{"compound": "ordered Sn0.5Ge0.5Se", "space_group": "No. 123", "method": "RPA@r²SCAN", "energy relative to the R-3m order [meV/atom]": 23.13}